Simulation summary

3R-molybdenum disulfide; r2SCAN with the gap of HSE06, with independent particles; film k at 365 nm: 2.31; refractive index n of the film at 365 nm: 4.01
Cd2SbAs3 (space group C2); r2SCAN+rVV10 with the gap of HSE06, with independent particles; film k at 365 nm: 3.06; refractive index n of the film at 365 nm: 3.59
BiOPt (space group No. 129); r2SCAN, with independent particles; film k at 365 nm: 2.67; refractive index n of the film at 365 nm: 2.53
Cu<sub>2</sub>GaLa<sub>3</sub>O<sub>9</sub> (space group No. 165); r2SCAN+U with the gap of HSE06, with independent particles; film k at 365 nm: 1.92; refractive index n of the film at 365 nm: 1.95
FeSeTe (space group No. 31); r2SCAN+rVV10 with the gap of HSE06, with independent particles; film k at 365 nm: 2.32; refractive index n of the film at 365 nm: 3.70
GaN<sub>2</sub>Y<sub>3</sub> (space group No. 194); r2SCAN, with independent particles; film k at 365 nm: 1.27; refractive index n of the film at 365 nm: 1.99
Cu2HgO4 (space group I41/a); r2SCAN+U with the gap of HSE06, with independent particles; film k at 365 nm: 1.72; refractive index n of the film at 365 nm: 3.68
Ba<sub>6</sub>Bi<sub>3</sub>O<sub>2</sub> (space group No. 139); r2SCAN, with independent particles; film k at 365 nm: 1.29; refractive index n of the film at 365 nm: 2.67
AlAsBeCaSi (space group No. 156); r2SCAN with the gap of HSE06, with independent particles; film k at 365 nm: 1.66; refractive index n of the film at 365 nm: 4.29
O3-nickel dioxide; r2SCAN with the gap of HSE06, with independent particles; film k at 365 nm: 0.84; refractive index n of the film at 365 nm: 4.40
AlNb<sub>4</sub>Ni<sub>8</sub>Zn<sub>3</sub> (space group No. 221); r2SCAN, with independent particles; film k at 365 nm: 3.51; refractive index n of the film at 365 nm: 3.49
galena (PbS) (space group Fm-3m); r2SCAN with the gap of HSE06, with independent particles; film k at 365 nm: 3.22; refractive index n of the film at 365 nm: 4.65